Calculated properties

Crystal; Symmetry; System; Theory; Remark; E_rel (reference: P-3m1 ordering, 33% unlike pairs) [meV atom⁻¹]
Ba3OS2; P-3m1, no. 164; P3m1 order with 33% unlike pairs; PBEsol+D3; doubtful: it includes the strain energy of another functional's geometry; 0.008
Sn3SeTe2; P-3m1, no. 164; P-3m1 order with 17% unlike pairs; r2SCAN0; doubtful: it includes the strain energy of another functional's geometry; -0.387
Ba2PbS3; P-3m1, no. 164; P3m1 order with 17% unlike pairs; CAM-B3LYP; doubtful: it includes the strain energy of another functional's geometry; 0.957